Task: estimate the r²SCAN+DMFT at 600 K with no U on the anions and a fixed double counting result for CoTi2S4 (space group C2/m).
Answer: DMFT-calculated reflectivity R at λ = 5000 nm 77 %